| formula | symmetry | system | expt. | theory | result |
|---|---|---|---|---|---|
| Ba2LiO6Pt | Fm-3m, cubic | - | - | vdW-DF3-opt1 | density of states N(E) averaged over approximately EF ± 0.4 eV 0.715 states/eV per atom |
| LiO2Ta | P63/mmc, hexagonal | - | - | PBEsol | calculated energy gap 1.9 eV |
| NaMn3O6 | C2/m | S substituting for O (site 1 of 2), 1 in 18 | - | MS0 | total spin magnetic moment of the cell 24 μB; max. atomic spin moment ms 2.586 μB |
| Al3La3Si2Zn | P-62m, hexagonal | - | - | LDA | density of states N(E) averaged over approximately EF ± 0.2 eV 0.381 states/eV per atom |
| CrCu8(001) surface | I4/mmm, tetragonal | thickness t = 7.3 Å | - | r²SCAN | total magnetic moment per atom 0.5 μB per atom |
| Ca2GePt2 | Fdd2, orthorhombic | neutral germanium-site vacancy (V_Ge), 30-atom cell, chemical potentials of the pure elements | - | r2SCAN+D3(BJ)-ATM | formation energy 2.4 eV |
| RuIr | P-6m2 | Ni substituting for Ir (next to 12 Ir), 6.25% Ni | - | r²SCAN | density of states N(E) averaged over approximately EF ± 0.4 eV 0.933 states/eV per atom |
| Cr2Mn3Ta | Cmmm, orthorhombic | - | - | PET-OMat-S (machine-learned potential) | bulk modulus 178 GPa |
| AgPdS4V2(11-20) surface | P-3m1, trigonal | thickness t = 4.7 Å | - | HSE06 | density of states N(E) averaged over approximately EF ± 0.2 eV 0.366 states/eV per atom |
| Sc3Ir3Ge2Si | P31m | Pt substituting for Ir, 1 in 9 | - | HSE03+SOC | density of states N(E) averaged over approximately EF ± 0.4 eV 0.269 states/eV per atom |
| C6Hf4NbTi | P3m1, trigonal | zirconium-for-hafnium substitution (Zr_Hf) (site 1 of 4), 1 in every 16 substituted | - | MACE-MPA-0 (machine-learned potential) | substitutional energy 0.4 eV |
| ZnS | P3m1 | Ge substituting for Zn (site 1 of 8), 1 in 24 | undoped ZnS (β, zincblende, F-43m): band gap 3.84 eV | HSE06 | calculated widest band gap in the vicinity of the Fermi level 2.254 eV; calculated energy gap between occupied and unoccupied states 2.254 eV |